Simulation summary

At the one-shot HSE06 on r2SCAN+rVV10 orbitals and geometries level, a free-standing (101) slab of polar orthorhombic (Pca21) HfO$_{2}$ with 4 cation layers (polar axis: c, adsorbates: none) (remark: not checked against measurements; the k-mesh can miss a band edge) shows an ionisation energy (polarization's positive face) of 6.01 eV, an ionisation energy (polarization's negative face) of 7.15 eV, an electron affinity (polarization's positive face) of 1.66 eV, an electron affinity (polarization's negative face) of 2.79 eV and a calculated band gap (counting any surface states) of 4.4 eV.
At the HSE06 on r2SCAN+rVV10 geometries level, a free-standing (001) film of 4 cation layers cut from polar orthorhombic (Pca21) Hf0.5Zr0.5O2 (polar axis c, Hf and Zr in alternate planes, with 2 H2O taken up on each face per 26 Å² cell, faces named by its polarization as cut) (remark: not checked against measurements; the film left that phase as it relaxed, and what it became depends on the search; sensitive to the arrangement of H; the k-mesh can miss a band edge) shows an ionisation energy (polarization's positive face) of 5.77 eV, an ionisation energy (polarization's negative face) of 5.76 eV, an electron affinity (polarization's positive face) of 0.68 eV, an electron affinity (polarization's negative face) of 0.67 eV and a calculated band gap (counting any surface states) of 5.1 eV.
According to one-shot HSE06 on r2SCAN+rVV10 orbitals and geometries, an unsupported 4-cation-layer slab model of the rutile (P42/mnm) GeO$_{2}$ (101) surface (nothing adsorbed on either face) (remark: not checked against measurements; the k-mesh can miss a band edge) has an ionisation energy (mean of both faces) of 8.68 eV, an electron affinity (mean of both faces) of 5.30 eV and a calculated band gap (counting any surface states) of 3.4 eV.
At the one-shot HSE06 on r2SCAN+rVV10 orbitals and geometries level, a slab model of the orthorhombic Pbcn ZrO$_{2}$ (010) surface (free-standing, 4 cation layers) (indexed with a = 5.0 Å, b = 5.6 Å, c = 5.2 Å, no adsorbates) (remark: this method missed its lab check; the Pbcn crystal isn't quite a minimum; it may have no barrier to the lower form; only metastable; the k-mesh can miss a band edge) shows an ionisation energy (from the bulk band edge, mean of both faces) of 5.94 eV.
According to r2SCAN+rVV10, a freestanding anatase (I41/amd) TiO$_{2}$ (110) slab with 13 cation layers (nothing adsorbed on either face) (remark: not checked against measurements; the k-mesh can miss a band edge) has an ionisation energy (mean of both faces) of 7.27 eV, an electron affinity (mean of both faces) of 4.60 eV and a calculated band gap (counting any surface states) of 2.7 eV.
At the r2SCAN+rVV10 level, a free-standing (101) film of 6 cation layers cut from tetragonal (P42/nmc) HfO2 (indexed on a 3.6 × 3.6 × 5.2 Å cell, bare, doped with 2 Y for Hf and 1 O vacancy per 45 Å² cell, dopants in the outermost cation layer) (remark: not checked against measurements; the doped film is only metastable; the k-mesh can miss a band edge) shows an ionisation energy (face near the dopants) of 6.96 eV, an ionisation energy (far face) of 7.07 eV, an electron affinity (face near the dopants) of 2.46 eV, an electron affinity (far face) of 2.58 eV and a calculated band gap (counting any surface states) of 4.5 eV.
At the one-shot HSE06 on r2SCAN+rVV10 orbitals and geometries level, an isolated AlN(10-10) slab of 6 cation planes built from the P6_3mc wurtzite phase (2×1 supercell, 1 H$_{2}$O adsorbed on each surface per 31 Å² cell) (remark: not checked against measurements; sensitive to the arrangement of H; the k-mesh can miss a band edge) shows an ionisation energy (mean of both faces) of 5.00 eV, an electron affinity (mean of both faces) of 1.10 eV and a calculated band gap (counting any surface states) of 3.9 eV.
At the r2SCAN+rVV10 level, a free-standing (01-12) film of 8 cation layers cut from α (corundum, R-3c) Al2O3 (indexed on a 4.8 × 4.8 × 13.0 Å cell, with 2 H2O taken up on each face per 24 Å² cell) (remark: not checked against measurements; sensitive to the arrangement of H; the k-mesh can miss a band edge) shows an ionisation energy (mean of both faces) of 6.75 eV, an electron affinity (mean of both faces) of 0.69 eV and a calculated band gap (counting any surface states) of 6.1 eV.
At the r2SCAN+rVV10 level, an isolated ZnO(11-20) slab of 10 cation planes built from the P6_3mc wurtzite phase (HF adsorbed on both faces, 1 per 29 Å² on each) (remark: the same calculation in HSE06 missed its lab check; sensitive to the arrangement of H; the k-mesh can miss a band edge) shows an ionisation energy (from the bulk band edge, mean of both faces) of 7.12 eV.
At the r2SCAN+rVV10 level, a free-standing (100) film of 2 cation layers cut from body-centred tetragonal (P42/mnm) GaN (indexed with a = 5.5 Å, b = 5.5 Å, c = 3.2 Å, no adsorbates) (remark: the same calculation in HSE06 missed its lab check; the k-mesh can miss a band edge) shows an ionisation energy (from the bulk band edge, mean of both faces) of 5.69 eV.